formula	functional	remark	minimum energy thermochemically required for the reaction at 0 K [eV]
F-loss channel forming RuH⁻ in DEA to gaseous RuHF	B2GP-PLYP-D3(BJ)//ωB97X-D3(BJ)	not checked against measurements; a ground state's spin is unsure	3.86